NiMnP<sub>2</sub>O<sub>7</sub> in C2
functional: r2SCAN+U
max. phonon frequency: 1220 1/cm
highest zone-center longitudinal optical phonon frequency: 1208 1/cm
average phonon frequency: 485 1/cm
equivalent Debye temperature for the first phonon frequency moment: 930 K
widest phononic band gap: 202 1/cm
zero-point energy: 90.2 meV atom⁻¹

Ca3WO6 in P21/c
functional: r2SCAN meta-GGA
lattice vibrational free energy at 50 K: 63 meV atom⁻¹
lattice vibrational free energy at 100 K: 61 meV atom⁻¹
lattice vibrational free energy at 200 K: 51 meV atom⁻¹
lattice vibrational free energy at 298 K: 34 meV atom⁻¹
lattice vibrational free energy at 600 K: -56 meV atom⁻¹
lattice vibrational free energy at 1000 K: -231 meV atom⁻¹

Hf1 O9 Si3 Sr1 in P-6c2, No. 188, positive charge carriers (holes)
functional: HSE06 + SOC
Seebeck coefficient at 900 K and a carrier concentration of 1e+18 cm⁻³: 794 uV/K
Seebeck coefficient at 900 K and a carrier concentration of 1e+19 cm⁻³: 596 uV/K
Seebeck coefficient at 900 K and a carrier concentration of 1e+20 cm⁻³: 397 uV/K
Seebeck coefficient at 900 K and a carrier concentration of 1e+21 cm⁻³: 198 uV/K

Cu<sub>2</sub>InAlSe<sub>2</sub>S<sub>2</sub> in P1
functional: r2SCAN meta-GGA
Cu-projected mean phonon frequency: 111 1/cm
In-projected mean phonon frequency: 124 1/cm
Al-projected mean phonon frequency: 313 1/cm
Se-projected mean phonon frequency: 159 1/cm
S-projected mean phonon frequency: 270 1/cm